DFT results

When the dissociation of adsorbed BH₂ into adsorbed BH and H on Ru(101̄5) is calculated with rev-vdW-DF2 (remark: this method missed its lab check), the ETS − EIS, with the adsorbed reactant as initial state is 0.16 eV. We ran RPBE//rev-vdW-DF2 on the reaction MoCl* → Mo* + Cl* on Mo(321) and found that its ETS − EIS, with the adsorbed reactant as initial state is 0.24 eV.